{"compound": "Si8Ge5Sn3", "space_group": "P3m1", "system": "point defect V_Ge^× (site 5 of 5), 64-atom cell, from the pure elements", "method": "r2SCAN", "remark": "doubtful", "defect formation enthalpy ΔH_f [eV]": 2.5}
{"compound": "LaY2ScP4", "space_group": "P2/m", "system": "point defect Sc_i^×, 32-atom cell, from the pure elements", "method": "AM05", "remark": "doubtful: it includes the strain energy of another functional's geometry", "defect formation enthalpy ΔH_f [eV]": 1.2}
{"compound": "K2NiPbN6O12", "space_group": "Fm-3", "system": "point defect V_K^×, 44-atom cell, from the pure elements", "method": "r2SCAN+rVV10", "defect formation enthalpy ΔH_f [eV]": 4.1}
{"compound": "YZrMo4", "space_group": "F-43m", "system": "point defect Y_Zr^×, 24-atom cell, from the pure elements", "method": "rMS-RPBEl", "defect formation enthalpy ΔH_f [eV]": 0.8}
{"compound": "GeTe", "system": "point defect V_Ge^× in a sheet, 32-atom cell, Te-rich", "method": "PET-OMAD-S (machine-learned potential)", "defect formation enthalpy ΔH_f [eV]": 0.7}
{"compound": "ZrCuSn", "space_group": "P31m", "system": "point defect Cu_Zr^×, 27-atom cell, from the pure elements", "method": "PET-MAD-S 1.6 (machine-learned potential)", "defect formation enthalpy ΔH_f [eV]": 1.3}
{"compound": "ZrAuAl2", "space_group": "P4/mmm", "system": "point defect V_Au^×, 32-atom cell, from the pure elements", "method": "r2SCAN", "defect formation enthalpy ΔH_f [eV]": 2.5}
{"compound": "Sc8P3Te3S", "space_group": "R-3m", "system": "point defect P_i^×, 30-atom cell, from the pure elements", "method": "r2SCAN+rVV10", "defect formation enthalpy ΔH_f [eV]": -3.9}
{"compound": "UV2", "space_group": "Fd-3m", "system": "point defect v_U^×, 24-atom cell, V-rich", "method": "r2SCAN", "defect formation enthalpy ΔH_f [eV]": 5.2}
{"compound": "BaSi", "space_group": "Pnma", "system": "neutral Ba vacancy, 32-atom cell, Si-rich", "method": "PBEsol+D3", "remark": "doubtful: it includes the strain energy of another functional's geometry", "defect formation enthalpy ΔH_f [eV]": 1.5}
{"compound": "WMoS4", "space_group": "P-6m2", "system": "point defect H_i^×, 24-atom cell, from the pure elements", "method": "HSE06+D3(BJ)", "remark": "doubtful: it includes the strain energy of another functional's geometry", "defect formation enthalpy ΔH_f [eV]": 1.9}
{"compound": "NaY2AgSe4", "space_group": "P2/m", "system": "point defect V_Ag^×, 32-atom cell, from the pure elements", "method": "LDA", "remark": "doubtful: it includes the strain energy of another functional's geometry", "defect formation enthalpy ΔH_f [eV]": 0.5}
{"compound": "Ba2AgIn7", "space_group": "P-4m2", "system": "point defect V_In^× (site 1 of 5), 30-atom cell, from the pure elements", "method": "PBEsol", "defect formation enthalpy ΔH_f [eV]": 0.6}
{"compound": "Mg15Sc", "space_group": "P-6m2", "system": "point defect V_Mg^× (site 5 of 5), 48-atom cell, Sc-rich", "method": "SCAN+rVV10", "remark": "doubtful: it includes the strain energy of another functional's geometry", "defect formation enthalpy ΔH_f [eV]": 1.1}
{"compound": "Rb2ZnGe", "space_group": "Cmcm", "system": "point defect Zn_Ge^×, 32-atom cell, from the pure elements", "method": "WC", "remark": "doubtful: it includes the strain energy of another functional's geometry", "defect formation enthalpy ΔH_f [eV]": 1.9}
{"compound": "CaAuAl4Ge2", "space_group": "R-3m", "system": "point defect V_Ge^×, 32-atom cell, from the pure elements", "method": "r2SCAN", "defect formation enthalpy ΔH_f [eV]": 2.2}
{"compound": "Yb4As3", "space_group": "I-43d", "system": "point defect V_Yb^×, 28-atom cell, As-rich", "method": "r2SCAN", "defect formation enthalpy ΔH_f [eV]": 1.9}
{"compound": "In7P3As4", "space_group": "Imm2", "system": "point defect As_In^× (site 2 of 4), 28-atom cell, from the pure elements", "method": "r2SCAN", "defect formation enthalpy ΔH_f [eV]": 2.1}
{"compound": "Mg6RhPt", "space_group": "C2/m", "system": "neutral Rh vacancy, 32-atom cell, from the pure elements", "method": "r2SCAN", "remark": "doubtful: it includes the strain energy of another functional's geometry", "defect formation enthalpy ΔH_f [eV]": 1.4}
{"compound": "Sc10Ga3Sb3", "space_group": "P-62m", "system": "point defect Sb_i^×, 32-atom cell, from the pure elements", "method": "r2SCAN+SOC", "remark": "doubtful: it includes the strain energy of another functional's geometry", "defect formation enthalpy ΔH_f [eV]": -0.8}
{"compound": "GaAl5As3Sb3", "space_group": "Cm", "system": "neutral Ga-on-Al antisite (site 2 of 5), 24-atom cell, from the pure elements", "method": "r2SCAN", "remark": "doubtful", "defect formation enthalpy ΔH_f [eV]": 0.0}
{"compound": "Si5C3", "space_group": "P3m1", "system": "point defect Li_i^×, 32-atom cell, Si-rich", "method": "PET-MAD-S 1.6 (machine-learned potential)", "defect formation enthalpy ΔH_f [eV]": 1.2}
{"compound": "Zr2Cu2P3", "space_group": "P-1", "system": "neutral P-on-Cu antisite (4-fold site), 28-atom cell, from the pure elements", "method": "HSE06", "remark": "doubtful: it includes the strain energy of another functional's geometry", "defect formation enthalpy ΔH_f [eV]": 2.2}
{"compound": "Ba4Pd3", "space_group": "I-43d", "system": "neutral Pd vacancy, 28-atom cell, Ba-rich", "method": "PET-OMat-S (machine-learned potential)", "defect formation enthalpy ΔH_f [eV]": -0.2}